DFT results

[r²SCAN] BaCa4Sr7 [Cm]: V/N = 53 Å³ per atom
[r2SCAN+rVV10] Au2I8KU [P-1]: V/N = 41 Å³ per atom
[r²SCAN] BaF8Sc2 [C2]: V/N = 15 Å³ per atom
[r²SCAN] AlPtTi2 [P4/mmm]: V/N = 16 Å³ per atom
[r²SCAN] Ni6PtRh5 [Immm]: V/N = 13 Å³ per atom
[r2SCAN+U] Sr3MnSi2O8 [P-3m1]: V/N = 13 Å³ per atom
[r²SCAN] Sc4Pd9Al24 [P-1]: V/N = 16 Å³ per atom
[r²SCAN] AgBiCa4 [C2/c]: V/N = 34 Å³ per atom
[r²SCAN] Cu2GaIrSc4 [R-3m]: V/N = 17 Å³ per atom
[r2SCAN+rVV10] CrCsP2S5Se2 [C2]: V/N = 26 Å³ per atom
[r2SCAN+rVV10] Cs3F2Pa2Se5 [I4/mmm]: V/N = 34 Å³ per atom
[r²SCAN] GeLaSi [I-4m2]: V/N = 23 Å³ per atom